First-principles data

compound; symmetry; system; functional; result
In2Ga2As3Sb; R3m; [0001] axis strained by +1.5%, remaining dimensions unchanged; PBEsol; "strain energy 1.765 meV/atom; uniaxial stress (tension positive) 1.638 GPa"
Zn2HfSnO6; R3; external pressure of 16 GPa; r2SCAN+rVV10; theoretical bandgap energy 3.72 eV